{"formula": "Sc4Ir2Rh (0001) surface", "sg": "R-3m", "case": "slab thickness = 21.9 Å", "xc": "LDA", "calculated band gap [eV]": 0.00}
{"formula": "Ga3AlAs2Sb2", "sg": "P1", "case": "tin-for-gallium substitution (Sn_Ga) (site 2 of 3), on 1 of 12 sublattice sites", "xc": "r²SCAN", "lattice constant a [Å]": 4.231, "lattice constant b [Å]": 7.306, "lattice constant c [Å]": 7.292, "mean distance from the doped site to its 4 nearest neighbours [Å]": 2.734, "change in volume per atom [%]": 2.265}
{"formula": "NiAuSn2 (100) surface", "sg": "Pmmn", "case": "slab thickness = 5.8 Å", "xc": "LDA", "remark": "doubtful", "density of states within about 0.2 eV of the Fermi level [states/eV per atom]": 0.619}
{"formula": "TiTaAlC", "sg": "P-6m2", "case": "Mn substituting for Ti, 1 in 8", "xc": "PBEsol", "substitution energy [eV]": 1.76}
{"formula": "VMo3Ge5Si3", "sg": "Pm", "case": "Sb substituting for Ge (site 1 of 5), 1 in 10", "xc": "r²SCAN", "substitution energy [eV]": 0.38}
{"formula": "Sr2AgO2Br", "sg": "R-3m", "xc": "r2SCAN+D3(BJ)", "volume [Å³ per atom]": 22.8}
{"formula": "Y2Ir3AuSi4", "sg": "C222", "case": "arsenic-for-silicon substitution (As_Si) (site 2 of 3), on 1 of 12 sublattice sites", "xc": "PBEsol", "lattice constant a [Å]": 5.872, "lattice constant b [Å]": 5.854, "lattice constant c [Å]": 9.838, "mean distance from the doped site to its 4 nearest neighbours [Å]": 2.434, "change in volume per atom [%]": 0.691}
{"formula": "CaTiF6", "sg": "Fm-3m", "case": "(001) surface, 12.3 Å film", "xc": "LDA", "ionization potential [eV]": 9.20}
{"formula": "MgPb2I6", "sg": "C2/m", "case": "sheet, 1 layer", "xc": "HISS+SOC", "electron affinity [eV]": 3.99}
{"formula": "stannite Cu2HgSiTe4", "sg": "I-42m", "case": "Sn substituting for Hg, 1 in 4", "xc": "BEEF-vdW", "remark": "doubtful", "net spin moment of the cell [μB]": 0.212, "largest spin moment on one atom [μB]": 0.028}
{"formula": "V7Cr (100) surface", "sg": "I4/mmm", "case": "slab thickness = 6.2 Å", "xc": "r2SCAN+rVV10", "surface energy [J/m²]": 3.05}
{"formula": "Zr2TaNbN4", "sg": "P3m1", "case": "neutral interstitial boron (B_i), relative to the pure elements, supercell of 32 atoms", "xc": "vdW-DF", "remark": "doubtful: it includes the strain energy of another functional's geometry", "formation energy [eV]": 4.64}
{"formula": "Ti6NO (10-10) surface", "sg": "P-31c", "case": "slab thickness = 8.9 Å", "xc": "HSE06", "remark": "doubtful: it includes the strain energy of another functional's geometry", "surface energy [J/m²]": 2.19}
{"formula": "Hf6InGaN", "sg": "P3m1", "xc": "r2SCAN+D3(BJ)", "density of states within about 0.4 eV of the Fermi level [states/eV per atom]": 0.746, "energy of mixing from Hf6In2N and Hf6Ga2N in the P-3m1 structure [meV/atom]": 10.27}
{"formula": "HfTi2Se6", "sg": "P-31c", "xc": "rev-vdW-DF2", "volume [Å³ per atom]": 22.6}
{"formula": "HgGeS", "case": "thin film exposing the (11-20) face, ~9 Å thick, outermost Ge replaced by Pb", "xc": "LDA", "ionization potential [eV]": 4.42}